First-principles data

crystal, symmetry, case, theory, density of states within about 0.4 eV of the Fermi level [states/eV per atom]
Zr3NbGa2C2, P3m1, -, r2SCAN, 0.342
Zr4NiZn3, "P4/mmm, #123", "point defect Hg_Zn (site 2 of 2), 1 out of 12", r2SCAN, 0.770